Calculated properties

free monolayer of h-BN, one impact of a neutral 50 eV Ar atom, incident at 75° from the normal, on a line that passes 1.94 Å from N at the top and 1.56 Å from B at the top, slab at 0 K
functional: r2SCAN molecular dynamics
remark: one trajectory, not a mean
maximum depth d_max of Ar below the topmost host atom (negative above it): -1.91 Å
shortest distance reached between the projectile and any boron atom: 2.04 Å
shortest distance reached between the projectile and any nitrogen atom: 2.15 Å
energy of the most energetic B recoil in the target: 0.43 eV
energy of the most energetic N recoil in the target: 0.93 eV